Task: estimate the r2SCAN result for a P monovacancy in zinc-blende gallium monophosphide (F-43m) (net spin moment: 0 μB for charge -1, 1 μB for charge -2) (remark: one charge is never the lowest (negative U); such energies were too low in their lab check).
Answer: vertical optical transition energy for electron ionization at q = -2 0.42 eV and vertical optical emission energy, defect to valence band, charge -2 before capture 1.42 eV